Calculated properties

B on Mg's site next to B on Mg's site in MgO (Fm-3m) (charge -1, spin 1/2, about C2v symmetry, nucleus: B with 2 O at 1.44 to 1.50 Å, 1 B at 1.55 Å and 1 Mg at 2.39 Å, part of the defect and with the most spin, mean of 2 alike) was studied in HSE (remark: in a test radical the isotropic part was over 25% off the all-electron value), where its boron-11 hyperfine tensor eigenvalue closest to zero equals -25.5 MHz, its intermediate-magnitude principal value of the ¹¹B hyperfine tensor equals -27.6 MHz, its largest-magnitude principal value of A(¹¹B) equals 54.2 MHz and its core polarisation term of the ¹¹B isotropic HFCC equals -38.4 MHz.